First-principles data

NaYSnTe3 (space group C2/m), temperature: 600, bands: hse06, carriers: holes, doping: 19
functional: r2SCAN's bands fitted to HSE06's (with spin-orbit coupling)
bandgap of the input band structure (HSE06 with SOC): 0.69 eV

Cs3YBi2 (space group Ibam)
functional: r2SCAN meta-GGA
shear modulus μ: 5 GPa
Young's modulus (Y): 14 GPa

Cu₄MgNb₂Te₈ (space group P-4m2)
functional: r2SCAN meta-GGA
volume per atom: 31 Å³/atom

Sc₂CoNi (space group Fm-3m), (111)-oriented surface
functional: r2SCAN+rVV10
E_surf: 2.1 J m-2

MgPtO₃ (space group R-3)
functional: DD-RSH-CAM with spin-orbit coupling
calculated energy band gap: 4.9 eV

Zr₇B₁₀S₂ (space group P-3m1)
functional: r2SCAN meta-GGA
phonon-limited resistivity at room temperature along the most conductive direction (r2SCAN): 8.16 μΩ cm
maximum-to-minimum directional resistivity ratio from the r²SCAN functional: 2.71
Ziman resistivity ρe-ph at T = 77 K (r²SCAN): 0.62 μΩ cm
phonon-limited temperature coefficient of resistivity α (r2SCAN, 300 K): 0.472 % per K
Drude momentum relaxation time at room temperature calculated with r²SCAN: 38.2 fs
unscreened plasma frequency ωp from the r²SCAN functional: 3.52 eV

Nd₂SbO (space group P4/nmm)
functional: r2SCAN meta-GGA
mass density: 7.27 g cm⁻³
formation energy ΔEcp relative to the most competing phases: 14 meV/atom
DOS at the Fermi level: 0.41 per eV per atom

Cs3Ge (space group C2), wavelength: 555, thickness: 200
functional: r2SCAN, for the best-conducting or the mean polarisation
remark: above a zero of ε1 at 1.43 eV that is too damped to count
energy ħω_pl of the lowest plasma resonance (highest-conductivity or mean polarisation): 3.73 eV